r2SCAN+rVV10//rev-vdW-DF2 run on decomposition SiClCH₂CHCH₂* → SiCH₂CHCH₂* + Cl* over Si-terminated IrSi(011), indexed with b < a < c (remark: the same calculation in rev-vdW-DF2 missed its lab check; the saddle has no imaginary mode on a rigid slab) finished: E_a from the adsorbed reactant = 0.47 eV
r2SCAN+rVV10//rev-vdW-DF2 run on SiN* → N* + Si* on Ru(0001) (remark: the same calculation in rev-vdW-DF2 missed its lab check) finished: E_a from the adsorbed reactant = 0.36 eV
RPBE//rev-vdW-DF2 run on surface reaction Al(CH₃CH(CH₂)CH₃)F(ads) → Al(CH₃CH(CH₂)CH₃)(ads) + F(ads) on RuAl(100) with Al termination finished: E_a from the adsorbed reactant = 0.85 eV
optB88-vdW//rev-vdW-DF2 run on CCH₂CH₂CCCHCHC(a) → CCH₂CH₂C(a) + CCHCHC(a) on oxygen-precovered iridium (111) at 5.8 O nm⁻², 1.03 nm² cell (remark: the same calculation in rev-vdW-DF2 missed its lab check on clean surfaces' barriers; the layer rearranges into a higher form than its reference, and a lower one may exist; the barrier may be too high, as the path starts above the reactants' lowest state) finished: E_a from the adsorbed reactant = 1.61 eV
r2SCAN+rVV10//rev-vdW-DF2 run on Hf(HBr)(NH₂)Br* fragmentation step giving Hf(NH₂)Br* + HBr* on a HfN(100) slab with an Hf/N mixed termination (remark: the same calculation in rev-vdW-DF2 missed its lab check; the program warned about an electronic state; freeing the products takes more than this barrier; only an estimate, as no saddle converged; a reactant or product has no intact minimum) finished: E_a from the adsorbed reactant = 0.14 eV
rev-vdW-DF2 run on reaction Co(cyclo[C(CHCH3)CHCHCHCH])(EtCp)* → Co(EtCp)* + cyclo[C(CHCH3)CHCHCHCH]* on Si-terminated CoSi2(111) (remark: this method missed its lab check; the saddle is mainly another motion than the bond's breaking) finished: E_a from the adsorbed reactant = 1.91 eV
optB88-vdW//rev-vdW-DF2 run on CHCHCCH(a) → CHCHC(a) + CH(a) on the rhodium (111) surface (remark: the same calculation in rev-vdW-DF2 missed its lab check) finished: E_a from the adsorbed reactant = 1.28 eV
rev-vdW-DF2 run on reaction AlH(Cp)* → Al(Cp)* + H* on Al/Sc-terminated Al3Sc(111) (remark: this method missed its lab check) finished: E_a from the adsorbed reactant = 0.23 eV
rev-vdW-DF2 run on CH₂NH₂(ads) → CH₂NH(ads) + H(ads) on TiSi(210) (Si termination, b < c < a setting) (remark: this method missed its lab check) finished: E_a from the adsorbed reactant = 1.10 eV
rev-vdW-DF2 run on the reaction Ti(CH3)2* → Ti(CH2)(CH3)* + H* on Si-terminated C54-TiSi2(111) (remark: this method missed its lab check) finished: E_a from the adsorbed reactant = 0.91 eV
rev-vdW-DF2 run on elementary step CH₂CC* → CHCC* + H* at the Al/Ir-terminated (110) surface of IrAl (remark: this method missed its lab check) finished: E_a from the adsorbed reactant = 1.22 eV
r2SCAN+rVV10//rev-vdW-DF2 run on loss of one H atom from adsorbed MoO(OH)F₂ to the Mo(110) surface, leaving MoO₂F₂* and H* (remark: the same calculation in rev-vdW-DF2 missed its lab check) finished: E_a from the adsorbed reactant = 0.78 eV
optB88-vdW//rev-vdW-DF2 run on elementary step Al(Me-amd)(CH₃)₂* → Al(CH₃)₂* + Me-amd* on the Al/Co-terminated CoAl (110) facet, Me-amd: N,N'-dimethylacetamidinate (remark: the same calculation in rev-vdW-DF2 missed its lab check; a bond is so stretched that an adsorbate may be little more than its pieces; the barrier may be far too high, as the path may not begin at the reactant's lowest pose) finished: E_a from the adsorbed reactant = 0.34 eV
r2SCAN+rVV10//rev-vdW-DF2 run on the reaction Al(CH3CH(CH2)CH3)2(dmap)* → Al(CH3CH(CH2)CH3)(dmap)* + CH3CH(CH2)CH3* on Al-terminated θ-CuAl2(001), dmap: 1-dimethylamino-2-propoxide (remark: the same calculation in rev-vdW-DF2 missed its lab check) finished: E_a from the adsorbed reactant = 0.81 eV, E_TS − E(gas-phase reactant) = -0.93 eV
rev-vdW-DF2 run on the reaction SiH2* → SiH* + H* on W(110) (remark: this method missed its lab check) finished: E_a from the adsorbed reactant = 0.03 eV
RPBE//rev-vdW-DF2 run on the reaction CH3C(CH)OH* → CH3C(CH)O* + H* on Al/Rh-terminated RhAl(110) finished: E_a from the adsorbed reactant = 0.35 eV